DFT results

| formula | space group | case | functional | remark | result |
|---|---|---|---|---|---|
| Ir₈Pd(001) slab | I4/mmm | 3.8 Å thin film | r2SCAN | - | DOS within ~0.2 eV of E_F 1.824 states/eV per atom |
| full-Heusler MnFe₂Ge | - | - | r2SCAN+SOC | - | DOS within ~0.2 eV of E_F 0.907 states/eV per atom; largest local magnetic moment (spin contribution) 2.283 Bohr magnetons; largest single-atom μ_orb (magnitude) 0.054 Bohr magnetons |
| CaCo2Si2N | I4/mmm | - | PBEsol | - | DOS within ~0.2 eV of E_F 0.601 states/eV per atom; Voigt–Reuss–Hill shear modulus 57.97 GPa; Young's modulus (Voigt–Reuss–Hill average) 154.7 GPa; elastic stiffness constant C11 180.7 GPa; elastic stiffness constant C12 130.4 GPa; elastic stiffness constant C13 122.4 GPa |
| La4RuIr | Cmmm | (100) surface, 18.8 Å film | HSE06 | - | DOS within ~0.2 eV of E_F 0.440 states/eV per atom |
| MoPt₃Ni₃(0001) slab | P6₃/m | 4.3 Å thin film | vdW-DF2 | - | DOS within ~0.2 eV of E_F 1.179 states/eV per atom |
| CaAuCuGe2 | I-4m2 | (100) surface, 8.5 Å film | HSE03 | doubtful | DOS within ~0.2 eV of E_F 0.349 states/eV per atom |
| Fe₂Al(0001) slab | P3̄m1 | 12.7 Å thin film | LDA | - | DOS within ~0.2 eV of E_F 0.744 states/eV per atom; spin polarization ratio near the Fermi energy -21.93 %; largest local magnetic moment (spin contribution) 2.226 Bohr magnetons; magneto-crystalline anisotropy energy per atom (positive values indicate an easy axis) -0.071 meV/atom; E_MCA/A of the film (> 0 for easy axis) -1.257 mJ/m²; atomic orbital magnetic moment (most magnetic element) 0.046 Bohr magnetons |
| half-Heusler MgPdSb(110) slab | - | 6.6 Å thin film | vdW-DF2 | - | DOS within ~0.2 eV of E_F 0.611 states/eV per atom |
| Sc₇Co₂Se₂(010) slab | Imm2 | 6.9 Å thin film | r2SCAN | - | DOS within ~0.2 eV of E_F 1.145 states/eV per atom |
| La₂Au₂Al | P4/mbm | - | PBEsol | - | DOS within ~0.2 eV of E_F 0.706 states/eV per atom; Voigt–Reuss–Hill shear modulus 21.96 GPa; Young's modulus (Voigt–Reuss–Hill average) 60.17 GPa; elastic stiffness constant C11 85.13 GPa; elastic stiffness constant C12 66.85 GPa; elastic stiffness constant C13 73.13 GPa |
| YScCu | - | slab model of the (110) surface, around 12 Å in thickness, indices relative to the ordered structure's axes, outermost Cu exchanged for Ag | r2SCAN | - | DOS within ~0.2 eV of E_F 1.360 states/eV per atom |
| V2GaC | P63/mmc | (10-10) surface, 5.0 Å film | rev-vdW-DF2 | - | DOS within ~0.2 eV of E_F 0.792 states/eV per atom |
| YbHg₂ | - | slab model of the (112̄0) surface, ~10 Å thick, outermost Hg replaced by Au | TASK | doubtful | DOS within ~0.2 eV of E_F 0.352 states/eV per atom |
| L12 TaRh₃(111) slab | - | 13.3 Å thin film | r2SCAN+SOC | - | DOS within ~0.2 eV of E_F 0.756 states/eV per atom |
| W₃GeSi₅ | - | slab model of the (110) surface, ~9 Å thick, outermost Ge replaced by Sn | r2SCAN | - | DOS within ~0.2 eV of E_F 0.449 states/eV per atom |
| SrAg₃Ga₂(100) slab | C2/m | 14.8 Å thin film | HSEsol | - | DOS within ~0.2 eV of E_F 0.334 states/eV per atom |
| ZrZn3 | P63/mmc | (0001) surface, 6.5 Å film | PBEsol | doubtful | DOS within ~0.2 eV of E_F 0.660 states/eV per atom |
| Hf₂ZrVN₄(112̄0) slab | R3m | 7.9 Å thin film | r2SCAN | - | DOS within ~0.2 eV of E_F 0.508 states/eV per atom |
| La₄CoTe₂(100) slab | I4/mmm | 9.7 Å thin film | PBEsol | - | DOS within ~0.2 eV of E_F 1.058 states/eV per atom |
| Pt₃Bi₄Te₂(101̄0) slab | P31m | 6.1 Å thin film | HISS | - | DOS within ~0.2 eV of E_F 0.400 states/eV per atom |
| Pt₄Sn | I4/m | - | r2SCAN | - | DOS within ~0.2 eV of E_F 0.682 states/eV per atom |
| WIr₂In | P4/mmm | - | HSE06 | - | DOS within ~0.2 eV of E_F 0.361 states/eV per atom; Fermi-surface average of v_F 8.280 10⁵ m/s |
| TaPt | Pmma | - | MVS | - | DOS within ~0.2 eV of E_F 0.759 states/eV per atom; Fermi-surface average of v_F 4.231 10⁵ m/s |
| CuO | I4/m | (100) surface, 6.8 Å film | PBEsol | - | DOS within ~0.2 eV of E_F 0.612 states/eV per atom |
| Ni₆In₂N | Fm3̄m | - | r2SCAN | - | DOS within ~0.2 eV of E_F 0.580 states/eV per atom |
| Ni₃GeSi(112̄0) slab | P6̄m2 | 9.5 Å thin film | mBEEF | - | DOS within ~0.2 eV of E_F 0.572 states/eV per atom |
| CrSi | P4/nmm | (101) surface, 10.3 Å film | HISS | - | DOS within ~0.2 eV of E_F 0.307 states/eV per atom |
| Pd₂AuZn(110) slab | Fm3̄m | 11.0 Å thin film | WC | - | DOS within ~0.2 eV of E_F 0.261 states/eV per atom |
| Mg₂Au₂Ag(100) slab | P4/mbm | 11.2 Å thin film | HISS | - | DOS within ~0.2 eV of E_F 0.328 states/eV per atom |
| Ti2Rh | I4/mmm | (110) surface, 10.7 Å film | LDA | - | DOS within ~0.2 eV of E_F 1.135 states/eV per atom |
| LaAu₂Ag₂ | I4/mmm | - | HSE06 | - | DOS within ~0.2 eV of E_F 0.328 states/eV per atom |
| Ta₄MoC₄(100) slab | I4/m | 6.9 Å thin film | PBEsol | - | DOS within ~0.2 eV of E_F 0.556 states/eV per atom |